{"compound": "CaCu₆Sb₄", "space_group": "P3", "system": "point defect V_Sb× (9-fold site), 33-atom cell", "method": "r2SCAN+SOC", "density of states within about 0.4 eV of the Fermi level [states/eV per atom]": 0.354}
{"compound": "(112̄0)-oriented CoPt₂Rh surface", "space_group": "R3̄m", "system": "9.4 Å film", "method": "HSE", "remark": "doubtful: the cells may be in different spin or electronic states, so their differences needn't come from the stated change", "net moment [μB per atom]": 1.12}
{"compound": "(101̄0)-oriented Co₃IrNb₂ surface", "space_group": "P6₃/mmc", "system": "4.1 Å film", "method": "GGA-PBEsol", "surface energy [J/m²]": 2.85}
{"compound": "ordered Ba₀.₅Sr₀.₅Au₂", "space_group": "P6/mmm", "method": "r²SCAN", "lattice constant a [Å]": 4.806, "lattice constant c [Å]": 8.039, "density [g/cm³]": 10.46, "mean distance to the nearest neighbour [Å]": 2.993, "shortest distance between two atoms [Å]": 2.775}
{"compound": "AsCu₂P₂SbSn₂", "space_group": "C2", "method": "vdW-DF2", "remark": "doubtful: it includes the strain energy of another functional's geometry", "energy of mixing from Cu2Sn2P3Sb and Cu2Sn2As3Sb in the C2 structure [meV/atom]": -1.448}
{"compound": "AuLaSi₃Y", "space_group": "Fmmm", "system": "point defect Zn_Au, 1 in 4", "method": "PET-OMAD-S (machine-learned potential)", "substitution energy [eV]": 0.94}
{"compound": "ScPt2Zn", "space_group": "P4/mmm", "method": "r²SCAN", "density of states within about 0.4 eV of the Fermi level [states/eV per atom]": 0.253}
{"compound": "C₇Nb₄Ta₃", "space_group": "R3̄m", "system": "point defect P_C (site 2 of 4), 4.76% P", "method": "GGA-PBEsol", "density of states within about 0.4 eV of the Fermi level [states/eV per atom]": 0.344}
{"compound": "AuNi₄Sc", "space_group": "F4̄3m", "system": "point defect V_Sc×, 24-atom cell, from the pure elements", "method": "BEEF-vdW", "remark": "doubtful: it includes the strain energy of another functional's geometry", "defect formation energy [eV]": 4.53}
{"compound": "(112̄0)-oriented Al₂Cu₃Pt₂ surface", "space_group": "R3m", "system": "6.9 Å film", "method": "r²SCAN", "surface energy [J/m²]": 1.58}
{"compound": "FeCo3Pd2", "space_group": "P-3m1", "system": "(11-20) surface, 7.8 Å film", "method": "GGA-PBEsol", "surface energy [J/m²]": 2.19}
{"compound": "(010)-oriented CuLaO₃ surface", "space_group": "Pbcm", "system": "19.0 Å film", "method": "r2SCAN+D3(BJ)", "electron affinity [eV]": 4.05}